| compound | space group | case | method | volume [Å³/atom] |
|---|---|---|---|---|
| Na2SiSeO6 | R3 | (11-20) in-plane biaxial strain of +0.75% | r2SCAN0 | 10 |